DFT results

## zinc blende indium phosphide (F-43m), fluorine dopant on a phosphorus site (F_P)
r²SCAN+rVV10 with HSE06 band edges results
lower limit of the stable charge states: 0.00 e

## zinc-blende GeSi (F-43m), Co on Ge's site
DD-RSH-CAM results
remark: a charge may not be stable; this method missed its lab check
lower limit of the stable charge states: -2 e

## calcium fluoride (Fm-3m), vanadium dopant on a calcium site
r²SCAN with HSE06 band edges results
remark: a charge may not be stable; this method missed its lab check
lower limit of the stable charge states: -3 e

## PZT 50/50 (R3m), ruthenium dopant on a titanium site (Ru_Ti)
HSE06 results
remark: a charge may not be stable; the carriers may be the host's own
lower limit of the stable charge states: -4 e